Computed values

Calculations on Co7Pt (Fm-3m) (+1% isotropic strain within the (001) plane) with rMGGAC yield a net magnetization of 1.7 μ_B/atom.